Compound & Space group & Method & Result \\
\hline
K$_2$S$_2$O$_5$ & P2$_1$/m & r2SCAN meta-GGA & C44 7.8 GPa; C55 9.1 GPa; C66 24.5 GPa; C15 -3.1 GPa; C25 0.2 GPa; C35 -7.0 GPa \\
Ca3Sn2O7 & Cmc21 & r2SCAN meta-GGA & C44 74.7 GPa; C55 76.5 GPa; C66 76.0 GPa \\
Cu$_5$AuZn$_4$ & P4/mmm & r2SCAN meta-GGA & C11 144 GPa; C12 138 GPa; C13 136 GPa; C33 154 GPa; C44 90.3 GPa; C66 92.8 GPa \\
Mg$_2$Ni$_3$Sn & R$\bar{3}$m & r2SCAN meta-GGA & C11 190 GPa; C12 63.4 GPa; C13 79.9 GPa; C33 231 GPa; C44 57.1 GPa; C14 16.5 GPa \\